Computed values

| formula | space group | system | functional | result |
|---|---|---|---|---|
| YNi$_{4}$Sn | F$\bar{4}$3m | double counting: following, kelvin: 600 | PBEsol+DMFT at 600 K | magnetic-ion contribution to the states at the poorer edge of the DMFT gap (0 if there is no gap or a wide band sets it) 0.0 % |
| MnCo$_{2}$H$_{3}$ | Cmmm | double counting: fixed, kelvin: 600 | PBEsol+DMFT at 600 K with a fixed double counting | magnetic-ion contribution to the states at the poorer edge of the DMFT gap (0 if there is no gap or a wide band sets it) 0.0 % |
| Li$_{4}$NiRh$_{3}$O$_{8}$ | R$\bar{3}$m | double counting: following, kelvin: 600 | PBEsol+DMFT at 600 K | magnetic-ion contribution to the states at the poorer edge of the DMFT gap (0 if there is no gap or a wide band sets it) 0.0 % |
| Pb$_{2}$TiTcO$_{6}$ | Amm2 | double counting: following, kelvin: 600 | PBEsol+DMFT at 600 K | magnetic-ion contribution to the states at the poorer edge of the DMFT gap (0 if there is no gap or a wide band sets it) 67 % |
| Li$_{3}$CrH$_{2}$O$_{2}$ | I4/mmm | double counting: following, kelvin: 600 | PBEsol+DMFT at 600 K | magnetic-ion contribution to the states at the poorer edge of the DMFT gap (0 if there is no gap or a wide band sets it) 77 % |
| YNi$_{4}$As$_{2}$ | P4$_{2}$/mnm | double counting: fixed, kelvin: 600 | PBEsol+DMFT at 600 K with a fixed double counting | magnetic-ion contribution to the states at the poorer edge of the DMFT gap (0 if there is no gap or a wide band sets it) 0.0 % |
| V$_{3}$PS$_{3}$ | P6$_{3}$/m | double counting: fixed, kelvin: 600 | PBEsol+DMFT at 600 K with a fixed double counting | magnetic-ion contribution to the states at the poorer edge of the DMFT gap (0 if there is no gap or a wide band sets it) 0.0 % |
| TaMnP | P$\bar{6}$2m | double counting: fixed, kelvin: 600 | PBEsol+DMFT at 600 K with a fixed double counting | magnetic-ion contribution to the states at the poorer edge of the DMFT gap (0 if there is no gap or a wide band sets it) 0.0 %; DMFT average long-lived local moment per Mn atom 1.2 Bohr magnetons |